Simulation summary

| formula | system | functional | remark | result |
|---|---|---|---|---|
| H_i at the Σ5 (310)[001] STGB of CsCl-type IrAl | one solute atom per 0.85 nm² | RPBE | not checked against measurements | Δ(2γ_int) per solute atom in the Rice-Wang model, solute in the as-cleaved position (negative = embrittling) -0.75 eV |
| Cu at the (11-23)[1-100] symmetric tilt grain boundary in hcp Ru | one solute atom per 0.83 nm² | r²SCAN | only its sign was checked against measurements; the host has moments that may be an artifact | Δ(2γ_int) per solute atom in the Rice-Wang model, solute at its most stable site on either fracture surface (negative = embrittling) -0.79 eV; areal change in separation energy caused by the solute, for the most favorable site on either fracture surface -0.15 J/m^2 |
| C at the Σ13 (431)[-111] symmetric tilt grain boundary in bcc Mo | one solute atom per 1.01 nm² | PBEsol | only its sign in r2SCAN was checked against measurements | Δ(2γ_int) per solute atom in the Rice-Wang model, solute in the as-cleaved position (negative = embrittling) 0.35 eV |
| NiAl (CsCl prototype), Σ3 (112)[1-10] symmetric tilt GB, C interstitial | one solute atom per 0.80 nm² | RPBE | not checked against measurements | Δ(2γ_int) per solute atom in the Rice-Wang model, solute at its most stable site on either fracture surface (negative = embrittling) -0.26 eV |
| interstitial F at the Si-terminated CoSi<sub>2</sub>(111)/N-terminated WC-type TaN(0001) coincidence interface | one solute atom per 0.86 nm², matched at 7:12 surface cells, rotated by 10.9°, TaN strained by -2.2% and -2.2% | PBEsol | the same calculation in r2SCAN missed its lab check; an idealized interface, with no sites tried inside the TaN; a lower structure may exist; the clean interface may be only metastable; the fracture surfaces are metastable; the conductor would break within itself first | Rice-Wang embrittlement energy per solute atom, signed negative for embrittlers and positive for cohesion enhancers, solute ending up on the TaN fracture surface -2.93 eV |
| N_i at the (011) twin boundary in MnP-type NiSi | one solute atom per 0.66 nm² | RPBE | not checked against measurements | Δ(2γ_int) per solute atom in the Rice-Wang model, solute in the as-cleaved position (negative = embrittling) -1.65 eV |
| fcc Ir Σ9 (221)[1-10] symmetrical tilt grain boundary with P impurity | one solute atom per 0.89 nm² | PBEsol | only its sign in r2SCAN was checked against measurements | Δ(2γ_int) per solute atom in the Rice-Wang model, solute at its most stable site on either fracture surface (negative = embrittling) -1.39 eV |
| Cl substituting for Cu at the (211) twin boundary in θ-CuAl2 | one solute atom per 0.74 nm² | PBEsol | not checked against measurements | Δ(2γ_int) per solute atom in the Rice-Wang model, solute at its most stable site on either fracture surface (negative = embrittling) -3.48 eV |
| Zr at the fcc Cu Σ5 (310)[001] symmetric tilt GB | one solute atom per 0.81 nm² | PBEsol | only its sign in r2SCAN was checked against measurements | Δ(2γ_int) per solute atom in the Rice-Wang model, solute at its most stable site on either fracture surface (negative = embrittling) 1.16 eV |
| C segregant at the Σ11 (113)[1-10] STGB in fcc Rh | one solute atom per 0.84 nm² | PBEsol | only its sign in r2SCAN was checked against measurements | Δ(2γ_int) per solute atom in the Rice-Wang model, solute at its most stable site on either fracture surface (negative = embrittling) -0.73 eV |
| interstitial F at the coincidence interface of tetragonal MoSi2(110) with Ti(0001) | one solute atom per 0.71 nm², matched at 4:9 surface cells, rotated by 0.1°, Ti strained by 2.8% and 2.5% | r²SCAN | this method missed its lab check; an idealized interface, with no sites tried inside the Ti; the conductor would break within itself first | Rice-Wang ΔW<sub>sep</sub> per solute, solute retained on the cleaved Ti surface (< 0 embrittling) -2.19 eV; ΔW<sub>sep</sub> (solute on the Ti fracture surface) -0.50 J/m^2 |
| interstitial N at the Σ5 (310)[001] symmetric tilt grain boundary in L12 Al3Sc | one solute atom per 1.06 nm² | r²SCAN | not checked against measurements | Δ(2γ_int) per solute atom in the Rice-Wang model, solute in the as-cleaved position (negative = embrittling) 0.18 eV; change in ideal work of separation per area, solute remaining where cleavage leaves it 0.03 J/m^2; interstitial-solute surface segregation energy, bulk Al<sub>3</sub>Sc reference, as-cleaved solute position (negative for favorable segregation) -1.00 eV |